Computed values

Calculations on intermetallic Mg6Ag2Ga in P-3m1, no. 164 with DFT-LDA (remark: doubtful) yield a DOS within ~0.4 eV of EF of 0.269 states/eV per atom. Calculations on YMnGe in Pnma with r2SCAN meta-GGA yield a DOS within ~0.4 eV of EF of 0.620 states/eV per atom and a maximum site-projected spin moment of 3.931 μ_B. Calculations on a neutral Al-site vacancy (next to 8 Al, 1 Nb and 3 Ti) in intermetallic TiNbWAl9 in Cm, no. 8 (36-atom cell) with HSE03+SOC yield a DOS within ~0.4 eV of EF of 0.265 states/eV per atom. Calculations on a Mo substitutional on Zr in Sc2ZrS3 (scandium zirconium sulfide) in P63/mmc, no. 194 (1 in 6) with r2SCAN meta-GGA yield a DOS within ~0.4 eV of EF of 0.473 states/eV per atom. With HSE06 hybrid DFT, we obtain for a neutral Cu-on-Ni antisite defect in Heusler CuNi2Sb (32-atom cell) a DOS within ~0.4 eV of EF of 0.325 states/eV per atom. Calculations on a neutral Bi-site vacancy (3-fold site) in Au3Bi5Sb (gold bismuth antimonide) in P31m, no. 157 (27-atom cell) with HSE06 hybrid DFT yield a DOS within ~0.4 eV of EF of 0.397 states/eV per atom. With HSE06 hybrid DFT, we obtain for a neutral La-on-In antisite defect (site 1 of 2) in intermetallic CaLaNi4In2 in Pmm2, no. 25 (32-atom cell) a DOS within ~0.4 eV of EF of 0.498 states/eV per atom. With HSE06 hybrid DFT, we obtain for a neutral Rh-on-Mn antisite defect in intermetallic MgMn2Rh3 in P4/mmm, no. 123 (24-atom cell) a DOS within ~0.4 eV of EF of 0.482 states/eV per atom, a spin polarisation of the electronic states near the Fermi level of 13.42 % and a maximum site-projected spin moment of 4.220 μ_B. Calculations on a neutral Pt vacancy in La2PtAl3 in R-3m (24-atom cell) with HSE06 hybrid DFT yield a DOS within ~0.4 eV of EF of 0.460 states/eV per atom. With r2SCAN meta-GGA, we obtain for B substituting for C (site 1 of 4) in Si7C4Ge3 in P1 (1 in 8) a DOS within ~0.4 eV of EF of 0.108 states/eV per atom. Calculations on a neutral Pt vacancy in BaPtZn in P63/mmc (24-atom cell) with r2SCAN+SOC yield a DOS within ~0.4 eV of EF of 0.456 states/eV per atom. Calculations on TaNb2WS8 in R3m with r2SCAN+SOC yield a DOS within ~0.4 eV of EF of 0.502 states/eV per atom.